According to r²SCANh, Ni₃₆O₄₀RhZn₃ (P1̄) has a calculated VBM–CBM gap of 1.89 eV.
According to DFT-r2SCAN, a (112̄3)-oriented Nb₃O surface (R3̄c) has a γ_surf of 1.79 J/m².